DFT results

Task: estimate the EAM (force field) result for MoAu2Cu (P4/mmm, tetragonal).
Answer: bulk modulus 144 GPa

Q: What does DFT-PBEsol give for Y6InAgZn4 (I4/mmm, tetragonal)?
A: The bulk modulus is 67 GPa.